Simulation summary

Co₃Pt₂ (C2/m, monoclinic)
functional: GGA-PBEsol
mean bond length between the Pt site and its 12 nearest neighbours: 2.613 angstrom

Pt₃Ag₅ (Pm, monoclinic)
functional: GGA-PBEsol
mean bond length between the Pt site and its 12 nearest neighbours: 2.813 angstrom

Ti₄PtNi₃Si₄ (Pm, monoclinic)
functional: r2SCAN meta-GGA
mean bond length between the Pt site and its 12 nearest neighbours: 2.690 angstrom

MnFe₂Pt₃ (P2/m, monoclinic)
functional: GGA-PBE
mean bond length between the Pt site and its 12 nearest neighbours: 2.729 angstrom